Calculated properties

1. one hydrogen atom on suspended defect-free monolayer 1H-WS2, TS geometry for crossing the membrane: r2SCAN+rVV10 (remark: bonds of the sheet break open) vertical distance from the central plane of the sheet 0.85 Å, net atomic charge of H from Bader analysis -0.22 e, PAW-sphere magnetic moment of H 0.02 Bohr magnetons, smallest separation between the guest hydrogen and any sulfur atom of the host sheet 1.74 Å, smallest separation between the guest hydrogen and any tungsten atom of the host sheet 1.80 Å, largest shift in position of a sheet atom 0.44 Å
2. one Br atom on free-standing pristine monolayer 1H-WS2, at the transition state for passing through: r2SCAN+rVV10 (remark: bonds of the sheet break open; new bonds form within the sheet) vertical distance from the central plane of the sheet 0.03 Å, net atomic charge of Br from Bader analysis -0.38 e, PAW-sphere magnetic moment of Br 0.02 Bohr magnetons, smallest separation between the guest bromine and any tungsten atom of the host sheet 2.31 Å, largest shift in position of a sheet atom 1.38 Å, strain energy of the sheet 9.56 eV
3. one S atom on free-standing monolayer 1H-MoS2 with two S vacancies, one in each face and as close as they can be, TS geometry for crossing the membrane: r2SCAN+rVV10 (remark: bonds of the sheet break open; changing places with one of the sheet's atoms may be far easier) vertical distance from the central plane of the sheet 0.00 Å, net atomic charge of S from Bader analysis -0.81 e, PAW-sphere magnetic moment of S 0.09 Bohr magnetons, smallest separation between the guest sulfur and any molybdenum atom of the host sheet 2.20 Å, largest shift in position of a sheet atom 0.56 Å, strain energy of the sheet 3.41 eV